Within LAK ΔSCF on r2SCAN geometries, an In atom (neighbours O at 2.09, 2.16, 2.18, 2.18, 2.19 and 2.48 Å; nearest metal Ga at 3.12 Å) in amorphous 2:3:1 indium-gallium-zinc oxide (quenched sample no. 7, free of defects) (remark: not checked against measurements; a learned potential made the glass) is found to have a core-level In 3d binding-energy shift (relative to its element's mean in the defect-free film) of 0.09 eV.

An In atom (bonded to 5 O; 3.70 Å from the defect) at an O vacancy holding one H (charge +1; as H on metal; the missing O was bonded to 1 In and 2 Ga; nearest metals Ga at 1.7 Å, In at 2.1 Å, Ga at 2.3 Å, Ga at 3.2 Å and Ga at 3.4 Å) in amorphous indium gallium oxide with an atomic In:Ga ratio of 1:5 was studied in r²SCAN (remark: such values missed their lab check, which had only other elements; a learned potential made the glass), where its quadrupole coupling C_Q of ¹¹⁵In equals 321 MHz and its field-gradient asymmetry η equals 0.71.

The band of the Hf-O stretch of O bonded to Al and Hf (mixed with the Al-O stretch of O bonded to Al and Hf; one mode per cell) at the reacting site after the step Al-O-H* + HfCl4 → Al-O-HfCl3* + HCl (earlier: AlMe3 monomer binds at O-H and loses Me as CH4, then H2O replaces the grafted group's Me with OH, releasing CH4 (twice)) on low-cristobalite SiO2(101) (single-silanol coverage: 4.9 nm⁻²) (cell area 1.6 nm²) was studied in rev-vdW-DF2 (remark: not checked against measurements; the product may have lower forms), where its infrared intensity (per cell, field normal to the surface) equals 49 km/mol.

An O atom (bonded to O, and to O of the surface) of intact adsorbed O3 on bare monoclinic ZrO2(-111) (coverage 0.75 per nm²) was studied in r2SCAN+rVV10, where its bond length O-O equals 1.38 Å, its bond length O-O (to the surface) equals 1.46 Å and its height above the adsorbate-free surface's top heavy atom equals 1.2 Å.